Computed values

Compound & System & Functional & Remark & Result \\
\hline
clean (110) surface of tungsten & bis(cyclopentadienyl)dimethylhafnium adsorbed on a full inhibitor layer of butanethiol (bound by BuSH → C4H9* + S* + ½ H2; 2.7 per nm²), 1.48 nm² supercell & transition-state theory on optB88-vdW//r2SCAN+rVV10 & not checked against measurements; with estimated vibrations & Arrhenius Ea for molecular desorption at 250 °C 0.85 eV; common logarithm of k_des in s⁻¹ for the molecularly adsorbed species leaving intact at 150 °C 7.6; common logarithm of k_des in s⁻¹ for the molecularly adsorbed species leaving intact at 250 °C 9.6; common logarithm of k_des in s⁻¹ for the molecularly adsorbed species leaving intact at 350 °C 10.9 \\
amorphous SiO₂ film surface with an areal OH density of 4.1/nm² & bis(cyclopentadienyl)ruthenium adsorbed on a full inhibitor layer of butylphosphonic acid (bound by BuPO3H2 + OH* → PC4H10O3* + H2O; 3.4 per nm²), less one molecule per cell,, 1.45 nm² supercell & transition-state theory on HSE06-D3(BJ)//r2SCAN+rVV10 & not checked against measurements; one patch of a glass that a learned potential made; the slab has a lower form; with estimated vibrations & Arrhenius Ea for molecular desorption at 250 °C 0.86 eV; common logarithm of k_des in s⁻¹ for the molecularly adsorbed species leaving intact at 150 °C 6.0; common logarithm of k_des in s⁻¹ for the molecularly adsorbed species leaving intact at 250 °C 8.0; common logarithm of k_des in s⁻¹ for the molecularly adsorbed species leaving intact at 350 °C 9.3 \\
amorphous Si3N4 with 4.3 NH2 and 4.3 NH per nm² & MoCl5 adsorbed on a full inhibitor layer of pinacolborane (bound by HBpin + H* → BC6H12O2* + H2; 1.7 per nm²), 1.16 nm² cell & transition-state theory on optB88-vdW//r2SCAN+rVV10 & not checked against measurements; one patch of a glass that a learned potential made; the slab has a lower form; with estimated vibrations & Arrhenius Ea for molecular desorption at 400 °C 0.95 eV; common logarithm of k_des in s⁻¹ for the molecularly adsorbed species leaving intact at 250 °C 7.3; common logarithm of k_des in s⁻¹ for the molecularly adsorbed species leaving intact at 400 °C 9.4; common logarithm of k_des in s⁻¹ for the molecularly adsorbed species leaving intact at 550 °C 10.7 \\
amorphous HfO₂ film surface with an areal OH density of 6.7/nm² & (cyclopentadienyl)tris(dimethylamido)hafnium adsorbed, 1.19 nm² supercell & transition-state theory on HSE06-D3(BJ)//r2SCAN+rVV10 & not checked against measurements; includes a rearrangement of the surface; one patch of a glass that a learned potential made & Arrhenius Ea for molecular desorption at 250 °C 1.69 eV; common logarithm of k_des in s⁻¹ for the molecularly adsorbed species leaving intact at 150 °C 3.5; common logarithm of k_des in s⁻¹ for the molecularly adsorbed species leaving intact at 250 °C 7.3; common logarithm of k_des in s⁻¹ for the molecularly adsorbed species leaving intact at 350 °C 9.9; common logarithm of k_des in s⁻¹ for the molecularly adsorbed species leaving intact at 450 °C 11.8 \\
amorphous Al₂O₃ film surface with an areal OH density of 7.2/nm² & MoOCl4 adsorbed on a full inhibitor layer of acetylacetone (enol) (bound by Hacac + OH* → C5H7O2* + H2O; 3.6 per nm²), 1.11 nm² supercell & transition-state theory on optB88-vdW//r2SCAN+rVV10 & not checked against measurements; one patch of a glass that a learned potential made; the adsorbed precursor is ionized, so this holds only at about one per cell; the slab has a lower form; with estimated vibrations & Arrhenius Ea for molecular desorption at 400 °C 0.91 eV; common logarithm of k_des in s⁻¹ for the molecularly adsorbed species leaving intact at 250 °C 7.8; common logarithm of k_des in s⁻¹ for the molecularly adsorbed species leaving intact at 400 °C 9.8; common logarithm of k_des in s⁻¹ for the molecularly adsorbed species leaving intact at 550 °C 11.0 \\
clean (0001) surface of ruthenium & MoCl5 adsorbed on a full inhibitor layer of butanethiol (bound by BuSH → C4H9S* + ½ H2; 5.7 per nm²), less one molecule per cell,, 1.57 nm² supercell & transition-state theory on r2SCAN+rVV10 & not checked against measurements; it binds more strongly between the inhibitors; the adsorbed precursor is ionized, so this holds only at about one per cell; with estimated vibrations & Arrhenius Ea for molecular desorption at 400 °C 1.96 eV; log10 of the prefactor of molecular desorption in s⁻¹ at 400 °C 16.8; common logarithm of k_des in s⁻¹ for the molecularly adsorbed species leaving intact at 250 °C -2.1; common logarithm of k_des in s⁻¹ for the molecularly adsorbed species leaving intact at 400 °C 2.1; common logarithm of k_des in s⁻¹ for the molecularly adsorbed species leaving intact at 550 °C 4.8 \\
TiN(111) ending in a complete oxygen layer at the would-be nitrogen sites, with every third O atom bonded to H & dichlorobis(cyclopentadienyl)hafnium adsorbed, 0.93 nm² supercell & transition-state theory on optB88-vdW//r2SCAN+rVV10 & not checked against measurements & Arrhenius Ea for molecular desorption at 250 °C 1.07 eV; common logarithm of k_des in s⁻¹ for the molecularly adsorbed species leaving intact at 150 °C 5.2; common logarithm of k_des in s⁻¹ for the molecularly adsorbed species leaving intact at 250 °C 7.7; common logarithm of k_des in s⁻¹ for the molecularly adsorbed species leaving intact at 350 °C 9.3; common logarithm of k_des in s⁻¹ for the molecularly adsorbed species leaving intact at 450 °C 10.5 \\
clean (110) surface of molybdenum & pentakis(dimethylamido)tantalum adsorbed, 1.12 nm² supercell & transition-state theory on optB88-vdW//r2SCAN+rVV10 & not checked against measurements; the adsorbed molecule has a nearly broken bond & Arrhenius Ea for molecular desorption at 250 °C 2.11 eV; common logarithm of k_des in s⁻¹ for the molecularly adsorbed species leaving intact at 150 °C -2.8; common logarithm of k_des in s⁻¹ for the molecularly adsorbed species leaving intact at 250 °C 2.0; common logarithm of k_des in s⁻¹ for the molecularly adsorbed species leaving intact at 350 °C 5.3; common logarithm of k_des in s⁻¹ for the molecularly adsorbed species leaving intact at 450 °C 7.6 \\